First-principles data

r2SCAN+D3(BJ)-ATM predicts that Y2TaNbO8 (space group C2) has an orientationally averaged effective hole mass (harmonic average) of 1.825 m_e, a highest Gamma-point phonon wavenumber of the calculated cell of 820.0 1/cm and a mixing energy relative to YTaO₄ and YNbO₄ in the C2/c structure of 0.359 meV/atom.
GGA-PBE gives Cd_Ag in Ag₂KS₄Sb (space group I4̄2m, No. 121) (substitution level 1/8) a ΔE_sub of -0.17 eV.